Calculated properties

Mg4Bi3 [I-43d, no. 220], point defect Bi_i[0], 28-atom simulation cell by HSE12s+SOC → density of states within about 0.4 eV of the Fermi level 0.255 states/eV per atom